First-principles data

Task: estimate the DFT (PBEsol) result for orthorhombic AsBiCd5P2Zn [Amm2] (remark: doubtful: the cell and its end members may not have kept one structure).
Answer: formation energy referenced to the Cmmm phases of Cd5ZnP2As2 and Cd5ZnP2Bi2 -10.13 meV/atom